First-principles data

Within HSE06+D3(BJ), crystalline borazine (BNH$_{2}$) (at 2 gigapascals) is found to have a theoretical direct gap E$_{g}$,dir of 6.548 eV and a hole effective mass m$_{h}$* harmonically averaged over directions of 5.761 mₑ.
KCs3I4 (space group Cmmm) was studied in r²SCAN-L, where its theoretical direct gap E$_{g}$,dir equals 4.222 eV.
triclinic BaSi$_{7}$P$_{10}$ (space group P1) (ε$_{biax}$ = +1.6% in the (001) plane) was studied in PBE0, where its theoretical direct gap E$_{g}$,dir equals 2.172 eV.
rhombohedral Sb$_{2}$S$_{3}$ (diantimony trisulfide) (space group R-3c) (at 1 gigapascals) was studied in PBEsol (remark: doubtful: it relaxed to a cell whose proportions differ from the given one's by over 8%), where its theoretical direct gap E$_{g}$,dir equals 0.759 eV. In experiments on Sb2S3 (Pnma) at ambient pressure, the smallest direct gap is 1.72 eV (single crystal, direct, optical absorption).
Within evGW0@r²SCAN, orthorhombic Mg$_{2}$TiO$_{4}$ (dimagnesium titanate) (space group Imma) is found to have a theoretical direct gap E$_{g}$,dir of 7.072 eV.
Within WC, rhombohedral MgCaC$_{2}$N$_{4}$ (space group R-3m) is found to have a theoretical direct gap E$_{g}$,dir of 3.890 eV.
trigonal HgB$_{2}$C$_{8}$N$_{8}$ (space group P-3m1) was studied in rev-vdW-DF2, where its theoretical direct gap E$_{g}$,dir equals 4.510 eV.
trigonal GeGaBiSe (space group P3m1) was studied in HSE06+D3(BJ), where its theoretical direct gap E$_{g}$,dir equals 0.658 eV and its hole effective mass m$_{h}$* harmonically averaged over directions equals 0.195 mₑ.
cubic MgRh$_{2}$S$_{4}$ (magnesium rhodium sulfide) (space group Fd-3m) was studied in PBEsol, where its theoretical direct gap E$_{g}$,dir equals 0.909 eV.
Within r2SCAN, rhombohedral Hf$_{3}$TiO$_{8}$ (hafnium titanium oxide) (space group R-3m) (at 8 gigapascals) is found to have a theoretical direct gap E$_{g}$,dir of 2.505 eV.
rhombohedral Zn$_{3}$InAlSe$_{6}$ (zinc indium aluminum selenide) (space group R3) (+3% equibiaxial strain in (0001), other strain components zero) was studied in HSE06, where its theoretical direct gap E$_{g}$,dir equals 2.121 eV, its median ħω of optical transitions equals 6.306 eV, its strain energy equals 12.34 meV per atom and its average in-plane stress (tensile positive) equals 2.612 GPa.
Within DD-RSH-CAM, monoclinic C$_{9}$H$_{6}$CrO$_{3}$ (benchrotrene) (space group P2$_{1}$/m) (at 1 gigapascals) is found to have a theoretical direct gap E$_{g}$,dir of 6.026 eV.
monoclinic Ga$_{8}$N$_{2}$AsP$_{3}$Sb$_{2}$ (space group C2) was studied in GW (G0W0@HSE06), where its theoretical direct gap E$_{g}$,dir equals 1.772 eV and its median ħω of optical transitions equals 5.012 eV.
Within B1WC, trigonal AlRbSe$_{2}$O$_{8}$ (space group P-3m1) is found to have a theoretical direct gap E$_{g}$,dir of 4.806 eV.
C9H11NO3 (space group P1) (at 2 GPa) was studied in GW (G0W0@r²SCAN), where its theoretical direct gap E$_{g}$,dir equals 5.740 eV.
Within HSE06, monoclinic AgCuO (silver copper oxide) (space group P2$_{1}$/m) is found to have a theoretical direct gap E$_{g}$,dir of 1.630 eV.
Within DD-RSH-CAM, orthorhombic TiMg$_{2}$SiN$_{4}$ (space group Pmn2$_{1}$) (ε$_{biax}$ = +0.5% in the (001) plane) is found to have a theoretical direct gap E$_{g}$,dir of 5.117 eV.
trigonal Ba$_{3}$SrNb$_{2}$O$_{9}$ (barium strontium niobium oxide) (space group P-3m1) (uniaxial [11-20] strain of +2.4%) was studied in HSE06, where its theoretical direct gap E$_{g}$,dir equals 4.418 eV.
trigonal Sb$_{4}$S$_{3}$Se$_{2}$Te (space group P3m1) (uniaxial [1-100] strain of +1.5%) was studied in r²SCAN+D3(BJ), where its theoretical direct gap E$_{g}$,dir equals 0.539 eV.
Within HSE06, tetragonal Pb$_{2}$Hg$_{2}$ZnSe$_{5}$ (lead mercury zinc selenide) (space group I-4m2) is found to have a theoretical direct gap E$_{g}$,dir of 1.219 eV.
Within sX-LDA, rhombohedral SbInF$_{6}$ (space group R-3) (remark: doubtful: it relaxed to a cell whose proportions differ from the given one's by over 8%) is found to have a theoretical direct gap E$_{g}$,dir of 4.525 eV and a hole effective mass m$_{h}$* harmonically averaged over directions of 1.039 mₑ.
tetragonal SrGaAlS$_{4}$ (strontium gallium aluminum sulfide) (space group P4/nbm) was studied in GW (G0W0@r²SCAN), where its theoretical direct gap E$_{g}$,dir equals 4.882 eV.
Within DD-RSH-CAM, tetragonal Cs$_{3}$TlF$_{6}$ (cesium thallium fluoride) (space group I4/mmm) is found to have a theoretical direct gap E$_{g}$,dir of 9.302 eV and a median ħω of optical transitions of 18.55 eV.
Within LDA, triclinic K$_{2}$BaGeSSe$_{3}$ (space group P1) (keeping the BaAg$_{2}$GeSSe$_{3}$ lattice) is found to have a theoretical direct gap E$_{g}$,dir of 1.403 eV.